Computed values

potassium thorium selenide (K₂Th₂Se₅) [Cmcm, #63] | r²SCAN+rVV10 | shear modulus: 14 GPa | Young's modulus: 38 GPa
Sc35CuSb18P18 [P3m1] | r²SCAN | magnetic moment: 0.0 μB/atom
Hf-Os-Al compound Hf₂Os₃Al [R3̄m, #166], (112̄3) surface plane | r²SCAN | surface energy: 2.4 J/m2
strontium gold phosphide (Sr₂AuP) [P2₁/m, #11] | r²SCAN+rVV10 | density: 6.10 g/cm³ | cohesive energy: 3.87 eV/atom
Ti4VGe3 [I4/mcm], (001) surface | r²SCAN | surface energy: 1.8 J/m2
chalcopyrite CuBSe₂ | HSE06+D3 | calculated band gap: 2.3 eV
NiGeB₂O₆ [R3̄, #148] | HSE06 | calculated least direct gap: 5.86 eV | density: 4.82 g/cm³ | energy above competing phases: 3 meV/atom
dysprosium indium telluride (Dy₂InTe) [Cmcm, #63], neutral In vacancy | r²SCAN (remark: 4f moments left out) | change of the net moment by a vacancy: 0.00 μB
barium iron zirconium fluoride (Ba₂FeZr₃F₂₀) [P1, #1] | r²SCAN | formation energy: -3.7 eV/atom
Ca₂Ge₇O₁₆ [P4̄b2, #117] | r²SCAN | binding energy of a hydrogen-like donor: 78.8 meV | orbital radius of a hydrogen-like donor: 9.7 Å | static permittivity that screens a point charge: 9.5
Y-Cr-Ni-Bi compound Y₈CrNi₈Bi₇ [F4̄3m, #216] | r²SCAN | density: 8.37 g/cm³ | energy above competing phases: 128 meV/atom | cohesive energy: 4.34 eV/atom | states at Fermi level: 0.18 per eV per atom
Zr4MoC5 [R-3m] | r²SCAN | surface energy of the lowest termination of the easiest face: 1.46 J/m² | work function of the lowest termination of the easiest face: 3.80 eV
Nb₈Co₈CaSr₁₅O₄₈(011) surface [Cm, #8], spin polarisation off | r²SCAN+U | surface energy: 1.4 J/m2
Ca-Ag compound Ca₃Ag₅ [P6̄2m, #189], (112̄0) surface plane | r²SCAN | surface energy: 0.8 J/m2
Sr-Sc-Pd compound SrSc₄Pd₅ [P4/mmm, #123], (001) surface plane | r²SCAN (remark: on (001), next to Pd, Sc and Sr) | energy of H2's fragments side by side in r2SCAN: -0.71 eV
CuHfGeAs [P4/nmm, #129] | r²SCAN | magnetic moment: 0.0 μB/atom
Yb-Ni compound YbNi₂ [Fd3̄m, #227] | r²SCAN | largest atomic moment: 0.27 μB | magnetisation: 0.17 T | size of the spin polarisation at Fermi level: 70 % | lead of parallel spins over the best other order: 4 meV per magnetic atom
gadolinium niobium oxide (GdNbO₄) [C2/c, #15] | r²SCAN | energy of the cheapest swap of two unlike atoms: 2.79 eV
W-Be compound W₂Be [I4/mcm, #140], spin polarisation off | r²SCAN | formation energy: -0.1 eV/atom
Fe-Pt compound Fe₂Pt₃ [Fdd2, #43], (131) surface plane | r²SCAN | surface energy: 1.8 J/m2
MnGeI4 [C2/m] | HSE06 | calculated band gap: 2.9 eV
Cu2ZnSiTe2S2 [C2], Tl on Zn's site | the study of a defect (r²SCAN, along one configuration coordinate) | width of the defect's emission band at half its height, at 300 K: 0.27 eV | defect's Huang-Rhys factor: 14.1
SrSi₂B₂O₈ [P1̄, #2] | HSE06 | calculated band gap: 8.2 eV
lanthanum indium oxide (La₃InO₆) [R3̄, #148] | the study of doping limits (r²SCAN, against HSE06's band edges) | p-type doping limit above the valence-band top: 1.02 eV | n-type doping limit below the conduction-band bottom: 0.93 eV
Sr-Sn compound Sr₃Sn₅ [Cmcm, #63], Ni in an interstitial position | r²SCAN | binding energy of one added Ni atom: -0.83 eV | volume that one added Ni atom takes up: 24.6 Å³ | change of the cell's net moment with one Ni atom added: 0.00 μB
InGeSe [R3̄m, #166] | HSE06+D3 | magnetic moment: 0.0 μB/atom
molybdenum rhodium silicide (MoRhSi) [Pnma, #62] | r²SCAN (remark: the magnetic order is undecided) | largest atomic moment: 0.55 μB | magnetisation: 0.00 T | size of the spin polarisation at Fermi level: 0.00 % | lead of parallel spins over the best other order: -8.9 meV per magnetic atom
Ca-Au-Zn compound Ca₄AuZn₃ [Pmm2, #25] | r²SCAN | formation energy: -0.4 eV/atom
Fe-Zn compound Fe₃Zn₄ [P6₃/m, #176], (0001) surface plane, slab: large | r²SCAN | adsorption energy of C by r2SCAN: 2.51 eV | adsorption energy of O by r2SCAN: -0.69 eV | adsorption energy of C less that of O by r2SCAN: 3.20 eV
Ba-Cd-In compound Ba₃Cd₉In₂ [Immm, #71] | r²SCAN | density: 6.94 g/cm³ | energy above competing phases: 37 meV/atom | cohesive energy: 1.80 eV/atom | states at Fermi level: 0.54 per eV per atom
rubidium copper telluride (RbCuTe₃) [P2₁/c, #14] | r²SCAN+rVV10 | volume: 34 Å³/atom
Ga₂CaSb₂O₇ [R32, #155] | r²SCAN | density: 4.67 g/cm³ | energy above competing phases: 56 meV/atom | cohesive energy: 4.72 eV/atom